DFT results

We ran ωB97M-V//r2SCAN+rVV10 on the ligand transfer F* + Al(CH3)3 → CH3* + AlF(CH3)2, which hands CH3 to a top Hf atom (originally bonded to 6 F; already with 1 CH3 in place of as many F) on (100) facet of HfF4 (cell area 1.52 nm²) (remark: r2SCAN+rVV10 missed its lab check on barriers; a higher saddle may lie on the way; a lower path may exist; a more strongly bound state lies off this path; the product has a lower form; the saddle may be that of another motion) and found that its max_(i<j) (E_j − E_i) along the reaction path, including desorption is 2.23 eV.
We ran r2SCAN+rVV10 on the band of the antisymmetric deformation of CH3 bonded to C (the higher in wavenumber of 2 such; one mode per cell) at the reacting site before the step Et* + H* → C2H6 (earlier: C2H6 dissociates at a bond to H) on bare rhodium (111) substrate (simulation cell of 1.0 nm²) and found that its relative contribution of the named vibration to the band is 75 %.
We ran RPBE on a regular Si-O bond near the interface of SiO2 on Si(001) (0.7 Å into the amorphous SiO2 from interface 1, total charge 0, reaction: among the atoms of Si-O + HCl, a step that breaks Cl-H and forms Si-Cl and O-H) (remark: one path at one site in one model; not checked against measurements) and found that its ΔE = E_final − E_initial is 1.59 eV.
When the (CH)_S substitutional defect in an isolated GaS monolayer is calculated with r2SCAN+rVV10 (remark: not checked against measurements), the formation energy when neutral (from graphite, H2 gas and α-S) is 3.15 eV.